Calculated properties

Q: What does r2SCAN give for Na₂HfSe₃ (space group C2/m)?
A: The electron effective mass along an axis tilted 13 degrees from [101] is 0.56 m0, the electron effective mass m_e* along the b direction is 0.78 m0 and the electron effective mass along an axis tilted 10 degrees from [10−1] is 1.2 m0.

Task: estimate the r²SCAN+U result for CaMg₁₄CrO₁₆ (space group Pmmm).
Answer: m_e*[100] 0.46 m0, electron effective mass along [001] 0.68 m0 and electron effective mass m_e* along the b direction 1.1 m0

Q: What does r2SCAN give for TlGaTeO6 (space group P-31c)?
A: The conduction-band effective mass parallel to the ab plane is 0.20 m0 and the electron effective mass along [001] is 0.19 m0.

Task: estimate the r2SCAN result for Rb2CoRh2S4 (space group Fmmm).
Answer: m_e*[100] 0.96 m0 and electron effective mass m_e* along the b direction 4.1 m0

Task: estimate the r2SCAN result for K₂Li₂ZrS₄ (space group C2/m).
Answer: electron effective mass m_e* along the b direction 0.30 m0 and electron effective mass along [001] 0.75 m0

Q: What does r²SCAN+rVV10 give for CdPtCl6 (space group P-31c)?
A: The conduction-band effective mass parallel to the ab plane is 8.5 m0 and the electron effective mass along [001] is 3.0 m0.

Task: estimate the r2SCAN result for PdAlCr4S8 (space group I-4m2).
Answer: conduction-band effective mass parallel to the ab plane 9.2 m0 and electron effective mass along [001] 5.4 m0

Task: estimate the r²SCAN+rVV10 result for LiTmIn₂Cl₆ (space group P2₁/c).
Answer: m_e*[100] 0.56 m0, electron effective mass m_e* along the b direction 0.58 m0 and conduction-band effective mass normal to the (001) plane 0.92 m0

Task: estimate the r2SCAN result for RbRa₂AtO₆ (space group R-3).
Answer: conduction-band effective mass parallel to the ab plane 0.66 m0 and electron effective mass along [001] 0.72 m0

Task: estimate the r²SCAN+rVV10 result for LiTl2PS4 (space group Fddd).
Answer: m_e*[100] 0.58 m0, electron effective mass m_e* along the b direction 0.65 m0 and electron effective mass along [001] 2.7 m0

Task: estimate the r2SCAN result for K₂SbCl₃F₂ (space group P2₁2₁2₁).
Answer: electron effective mass along [001] 1.5 m0, electron effective mass m_e* along the b direction 3.4 m0 and m_e*[100] 13 m0

Task: estimate the r²SCAN+rVV10 result for Rb₂Si₂S₅ (space group C2/c).
Answer: electron effective mass m_e* along the b direction 0.86 m0, electron effective mass along a direction 5° from [100] 0.96 m0 and effective mass of electrons at an angle of 5° to the normal of the ab plane 4.7 m0

Q: What does r²SCAN+rVV10 give for Ba₃Hf₂Se₇ (space group I4/mmm)?
A: The conduction-band effective mass parallel to the ab plane is 0.17 m0.

Q: What does r2SCAN give for Na₅CuF₈ (space group Cmmm)?
A: The electron effective mass m_e* along the b direction is 43 m0 and the m_e*[100] is 44 m0.

Task: estimate the r²SCAN+rVV10 result for ZnScInTe₃ (space group P2₁/m).
Answer: electron effective mass along an axis tilted 6 degrees from [10−1] 0.42 m0, electron effective mass m_e* along the b direction 0.46 m0 and electron effective mass along an axis tilted 21 degrees from [101] 1.4 m0

Q: What does r2SCAN give for CsNpVO₆ (space group Imma)?
A: The m_e*[100] is 0.51 m0, the electron effective mass along [001] is 1.0 m0 and the electron effective mass m_e* along the b direction is 1.8 m0.